First-principles data

zinc-blende GaAs in F-43m, interstitial Si, neutral by r2SCAN meta-GGA (remark: its structure depends on the supercell's size) → 3rd shortest Si–Ga interatomic distance 2.43 Å, Si–Ga bond-stretching force constant k (3rd closest Ga atom) 6.2 eV/Å², d(Si–Ga) for the 4th nearest Ga atom 3.25 Å, bond-stretching force constant k between Si and its 4th closest Ga atom 0.6 eV/Å²